DFT results

1. RbK2MoSe4 [I-42m]: MACE-MPA-0 (machine-learned potential) (remark: doubtful: the cell and its end members may not have kept one structure) enthalpy of mixing ΔH_mix from the I-43m end members K3MoSe4 and Rb3MoSe4 -0.483 meV/atom